First-principles data

Calculations on Pd substituting for Si at the 30° Shockley partial in cubic silicon (Si) (No. 227) (Burgers vector 1/6⟨112⟩, line along ⟨110⟩, glide plane (111), core structure: glide set, with its core atoms paired along the line, one defect per 15.4 Å of line) with dielectric-dependent r2SCAN hybrid on r2SCAN geometries (remark: the same calculation in r2SCAN missed its lab check) yield a defect–dislocation interaction energy at defect charge q = 0, with attraction counted as positive of 1.26 eV.